{"compound": "Sn4S7Se", "space_group": "P3m1, #156", "system": "neutral S vacancy defect (VS) (site 7 of 7), calculated in a cell of 36 atoms", "method": "r²SCAN+D3(BJ)", "mean outward shift of the defect site's first shell of neighbours [Å]": 0.059, "largest shift of a host atom [Å]": 0.630}
{"compound": "Co2ZrSi2", "space_group": "Fmmm, #69", "system": "neutral Si vacancy defect (VSi), (110) biaxial strain ε = -1% (indexed on the ordered crystal's axes), 25 atoms per cell", "method": "PBE", "mean outward shift of the defect site's first shell of neighbours [Å]": -0.149, "largest shift of a host atom [Å]": 0.216}